Simulation summary

crystal & space group & system & theory & remark & result \\
\hline
clean Si(001)-2×1, with its top layer of Ge & - & reaction S (adatom) + Ge (top layer) → S (top layer) + Ge (adatom) (incorporation of an adatom), 2.36 nm² cell & RPBE//r2SCAN+rVV10 & not checked against measurements & incorporation energy (negative if favourable) -0.52 eV \\
Ga2O3 (gallium oxide) & C2/m, no. 12 & β-gallia-type structure, axes b < c < a, β = 104°, in shear on (001) along [010], other stresses relaxed & DFT (r2SCAN) & - & linear-elastic shear modulus 51 GPa \\
C-covered Ru(10-15) surface (atomic C adlayer) & - & 1.35 nm² cell & RPBE//rev-vdW-DF2 & the surface itself rearranges & adsorbate formation energy averaged over the layer, 8.9 nm⁻², with chemical potentials set by CH4(g) and H2(g) 1.68 eV; adsorbate formation energy averaged over the layer, 12.6 nm⁻², with chemical potentials set by CH4(g) and H2(g) 1.84 eV; adsorbate formation energy averaged over the layer, 13.3 nm⁻², with chemical potentials set by CH4(g) and H2(g) 1.95 eV \\
amorphous SiO2 with 4.1 OH/nm² & - & reaction O-H* + O-Hf(OMe)3* → (O)2Hf(OMe)2* + MeOH (later ligand exchange; following O-H* + Hf(OMe)4 → O-Hf(OMe)3* + MeOH; the grafted Hf is bonded to one O and two OH of the surface), 1.45 nm² cell & rev-vdW-DF2//r2SCAN+rVV10 & r2SCAN+rVV10 missed its lab check on barriers; one patch of a glass that a learned potential made & ΔE‡ 0.20 eV; Ea,rev (from adsorbed products) 0.29 eV; overall activation energy, largest rise from any state to a later one, with desorption included 0.62 eV \\
bare C54-TiSi2(001) & - & tetrakis(dimethylamido)hafnium adsorbed on a full inhibitor layer of 3-hexyne (bound by hexyne → C6H9* + H*; 2.6 per nm²), 1.57 nm² cell & r2SCAN+rVV10 & not checked against measurements; the slab has a lower form & molecular adsorption energy, E(surface + molecule) − E(surface) − E(molecule) -0.68 eV \\
gas-phase reaction Si(OtBu)4 + NH3 → Si(NH2)(OtBu)3 + tBuOH & - & - & transition-state theory on r2SCAN-D4//PBE0-D3(BJ) & not checked against measurements; the barrier from the reactants' complex may be much higher & lg(k′/s⁻¹) at 200 °C and 100 Pa coreactant partial pressure, pseudo-first-order -15.3; lg(k′/s⁻¹) at 300 °C and 100 Pa coreactant partial pressure, pseudo-first-order -12.2; lg(k′/s⁻¹) at 400 °C and 100 Pa coreactant partial pressure, pseudo-first-order -9.9 \\
gas-phase reaction SiMe3(tBu) → SiHMe3 + Me2C=CH2 & - & - & transition-state theory on r2SCAN-D4//PBE0-D3(BJ) & not checked against measurements & log10 of the high-pressure-limit rate constant in s⁻¹ at 200 °C -26.0; log10 of the high-pressure-limit rate constant in s⁻¹ at 300 °C -19.1; log10 of the high-pressure-limit rate constant in s⁻¹ at 400 °C -14.3 \\
a-InGaZnO (In:Ga:Zn = 10:1:1) & - & O atom (bonded to 3 In and 1 Zn; 3.95 Å from the defect) at interstitial H (charge +1; as a hydroxyl; nearest metals Zn at 2.2 Å, In at 2.5 Å, In at 2.6 Å, In at 2.7 Å and In at 2.9 Å) & DFT (r2SCAN) & such values missed their lab check; a learned potential made the glass & C_Q(¹⁷O) 2.01 MHz; quadrupole asymmetry parameter η 0.30 \\